DFT results

Ir2PtAl3 (Cmmm) / PBEsol (remark: without LO-TO splitting) / top optical phonon 342 cm⁻¹
arsenic dioxide (Pmna), at a pressure of 3 GPa / rev-vdW-DF2 / calculated band gap 0.00 eV
Ca4AsSe2Cl (I4/mmm) / PBEsol / volume 25.3 Å³ per atom
ZrW3 (Immm) / PET-OMAD-S (machine-learned potential) / lowest optical phonon at the zone centre (negative if imaginary) 130.0 cm⁻¹